First-principles data

Q: What does r2SCAN+rVV10 give for (0001)-oriented wurtzite Al0.75Y0.25N between short-circuited tantalum-terminated TaN(111) electrodes (8 cation layers thick, ordered alloy with minority cations in zigzag chains, rock-salt TaN strained to match the film, abrupt interfaces, single domain) (remark: not checked against measurements; the electrode is strained by up to 7.8%; an electrode reconstructed)?
A: The out-of-plane polarization P_z of the film's central structure, evaluated at zero field with the nonpolar layered hexagonal phase as the reference is 115.8 μC/cm2, the electric flux density D at mid-thickness of the film is 116.8 μC/cm2 and the out-of-plane strain ε_zz in the middle of the film (vs. bulk at the same in-plane lattice constants) is 0.0 %.

Q: What does r2SCAN+rVV10 give for a shorted PbTiO3 FeCAP (P4mm phase, (001) orientation) with RuO2-terminated SrRuO3(001) on both sides (17 cation planes thick, ending in PbO, cubic perovskite SrRuO3 strained to fit the film, abrupt single-domain model, with Ba in place of all the outermost cations at its top interface, polarized away from the top interface) (remark: not checked against measurements; a band edge is near the Fermi level in r2SCAN+rVV10, so carriers may spill into the film)?
A: The zero-field polarization along the film normal for the mid-film geometry is 59.6 μC/cm2.

Task: estimate the r2SCAN+rVV10 result for a shorted capacitor of wurtzite Al0.67Sc0.33N (0001) on Pt(111) and under Ti-ended TiN(111) (8 cation planes thick, ordered alloy with zigzag chains of the rarer cation, fcc Pt and rock-salt TiN strained to fit the film, abrupt single-domain model, polarized toward the top interface) (remark: not checked against measurements; the top electrode is strained by up to 5.6%).
Answer: out-of-plane polarization P_z of the film's central structure, evaluated at zero field with the nonpolar layered hexagonal phase as the reference 105.9 μC/cm2, electric flux density D at mid-thickness of the film 105.5 μC/cm2 and out-of-plane strain ε_zz in the middle of the film (vs. bulk at the same in-plane lattice constants) -0.1 %

Q: What does r2SCAN+rVV10 give for a ferroelectric Pca2_1 Hf0.5Zr0.5O2(001) film sandwiched between Mo(110) electrodes under short-circuit conditions (8 cation monolayers, ordered alloy, bcc Mo epitaxially strained to the film, abrupt interfaces, single domain, cubic fluorite reference for P, modified top interface (outermost cations all La, 1/2 O vacancies per outermost cation), P directed from the film into the top electrode) (remark: not checked against measurements)?
A: The polarization along the film normal for the mid-film structure at zero electric field, with respect to cubic fluorite is 52.9 μC/cm2, the electric flux density D at mid-thickness of the film is 52.7 μC/cm2, the out-of-plane strain ε_zz in the middle of the film (vs. bulk at the same in-plane lattice constants) is 0.1 % and the mean out-of-plane polar shift between the cation and anion sublattices in the bulk is 0.29 Å.